First-principles data

According to r2SCAN+D3(BJ)-ATM, a neutral Se vacancy (site 5 of 6) in Na2In2GeSe6 in Cc (44-atom cell, from the pure elements) (remark: doubtful: it includes the strain energy of another functional's geometry) has a formation enthalpy of 2.4 eV.
At the GGA-PBEsol level, Mg17Ba2 in R-3m, No. 166 shows a density of states N(E) averaged over approximately EF ± 0.4 eV of 0.521 states/eV per atom.
At the PET-OMat-S (machine-learned potential) level, ordered AlP0.4Sb0.6 in Imm2, No. 44 shows a ΔEf of -0.3 eV/atom.
According to r²SCAN, zinc substituting for silver (11-fold site) in Ag7Au2 in P-62m, No. 189 (1-in-21 replacement) has an energy of substitution of -0.2 eV.
According to r²SCAN, BeZn3S4 in P-43m has an atomic volume of 18 Å3/atom.
According to PBEsol+SOC, CrSr2BaF8 (110) in P-1, No. 2 (3.5 Å thick film) has an ionization potential of 4.7 eV.
At the HSE level, ordered AlAs0.4Sb0.6 (11-20) in R3m, No. 160 (4.2 Å thick film) shows a theoretical Eg (direct) of 2.360 eV.
At the r²SCAN level, CrMoW (100) in P4/nmm, No. 129 (9.1 Å thick film) shows a density of states N(E) averaged over approximately EF ± 0.2 eV of 0.832 states/eV per atom.
At the HSE level, neutral antisite germanium on the silicon sublattice in Ir2CaSiGe in P4/nmm, No. 129 (supercell of 30 atoms) shows a density of states N(E) averaged over approximately EF ± 0.4 eV of 0.344 states/eV per atom.
At the r2SCAN+D3(BJ) level, PtSeS in P2/m, No. 10 shows a ΔEf of -0.5 eV/atom.
At the r²SCAN level, tungsten substituting for silicon (4-fold site) in benitoite-type BaSi4O9 (1-in-8 replacement) shows a M_tot per cell of 2 μ_B and a max. atomic spin moment ms of 0.955 μ_B.
At the r²SCAN level, Zn2CuPt9 in P4/mmm, No. 123 shows an a of 3.885 Å and a unit-cell edge length c of 11.65 Å.
At the r2SCAN+D3(BJ)-ATM level, Ta4SrLi3O12 in Im-3, No. 204 shows a density of states N(E) averaged over approximately EF ± 0.4 eV of 0.139 states/eV per atom.
According to HSE, germanium substituting for copper in 2H-AlCuO2 in P6_3/mmc, No. 194 (1-in-8 replacement) (remark: doubtful: it includes the strain energy of another functional's geometry) has an energy of substitution of 1.4 eV.
At the r2SCAN+rVV10+SOC level, AgFrF5 (100) in C2/m, No. 12 (13.3 Å thick film) shows a density of states N(E) averaged over approximately EF ± 0.2 eV of 0.072 states/eV per atom.
At the HSE06+D3(BJ) level, a sheet of UB2O6 in C2/c (1 layer) shows a theoretical Eg (direct) of 4.975 eV and an orientationally averaged effective hole mass (harmonic average) of 4.173 m₀.
According to SCAN+rVV10, B2 ZnSc in Pm-3m, No. 221 has a density of states N(E) averaged over approximately EF ± 0.4 eV of 0.737 states/eV per atom.
At the HSE level, gallium substituting for silicon (next to 9 Ir and 1 Ni) in NiIr3Si2 in Pmc2_1, No. 26 (1-in-8 replacement) shows a density of states N(E) averaged over approximately EF ± 0.4 eV of 0.397 states/eV per atom.
At the BEEF-vdW level, cadmium substituting for indium in Ga2InN3 in Pmn2_1, No. 31 (1-in-4 replacement) (remark: doubtful: the moment doesn't fit the electron count, so bands are partly filled on this k-mesh) shows a M_tot per cell of 0.551 μ_B and a max. atomic spin moment ms of 0.121 μ_B.
At the SCAN level, IrSbAs (001) in P2_1/c, No. 14 (14.7 Å thick film) shows an E_vac − EF of 4.8 eV.
At the GGA-PBEsol level, yttrium substituting for hafnium in NiHfP in Pnma, No. 62 (1-in-8 replacement) shows an energy of substitution of 0.2 eV.
According to PBEsol0, KHI2 in I4/mcm, No. 140 has an atomic volume of 34 Å3/atom.
According to rVV10, tungsten substituting for platinum in PtTe in R-3m, No. 166 (1-in-14 replacement) has an energy of substitution of 1.8 eV.
At the r2SCAN+SOC level, a neutral tantalum vacancy in RhNb5Ta2 in I4/mmm, No. 139 (32-atom supercell, elemental reference states) (remark: doubtful: it includes the strain energy of another functional's geometry) shows a formation enthalpy of 3.4 eV.
At the HSE level, CuPt3Y2Ge4 in C222, No. 21 shows a density of states N(E) averaged over approximately EF ± 0.4 eV of 0.323 states/eV per atom.
According to GW (G₀W₀@r2SCAN), ordered AlSb0.25P0.75 in P-43m, No. 215 has a theoretical band gap of 1.5 eV.
At the GGA-PBEsol level, gallium substituting for platinum in Cu9NiPt2 in P-3m1, No. 164 (1-in-6 replacement) shows an a of 5.123 Å, a unit-cell edge length c of 6.278 Å, an average of the 12 shortest interatomic distances from the doping site of 2.555 Å and a change in average atomic volume of -0.368 %.
At the vdW-DF2 level, a neutral palladium vacancy in Ga2ZnPdSr in I-4m2, No. 119 (25-atom supercell, elemental reference states) (remark: doubtful: it includes the strain energy of another functional's geometry) shows a formation enthalpy of 1.0 eV.
According to TM, AlNiRhMn in F-43m, No. 216 (remark: doubtful: it includes the strain energy of another functional's geometry) has a ΔEf of -0.5 eV/atom.
At the optB88-vdW level, ruthenium substituting for cobalt (site 6 of 8) in CuNi2Co4 in P3m1, No. 156 (12.5% Ru-doped) (remark: doubtful) shows a M_tot per cell of 12.8 μ_B.
According to BEEF-vdW, the (110) surface of BaZrF6 in Cmme (9.5 Å film) has an E_vac − E_CBM of 2.2 eV.
At the PET-MAD-S 1.6 (machine-learned potential) level, a neutral hafnium vacancy in ordered Hf0.2Ti0.8C in I4/m, No. 87 (40-atom supercell, elemental reference states) shows a formation enthalpy of 9.1 eV.